Computed values

IrCo in P-3m1, (10-11) surface, 6.6 Å film by HISS -> net moment 1.00 μB per atom
AgSeO3, sheet by PBEsol -> lattice constant a 3.473 Å, lattice constant b 5.410 Å, height between the outermost atoms 4.893 Å
Al2CuPt2FeTi2 in P-4m2, no. 115, Ag dopant on a Cu site (AgCu), 1 out of 4 by BEEF-vdW (remark: doubtful: it includes the strain energy of another functional's geometry) -> substitution energy 0.71 eV
PtCo3Rh, (11-20)-oriented slab, approximately 8 Å thick, with Cu on the outermost Rh sites by HISS -> work function 4.32 eV